First-principles data

Within DFT (LDA), TaRbOI4 in C2, monoclinic (remark: doubtful) is found to have a ΔE_f of -1.6 eV atom⁻¹.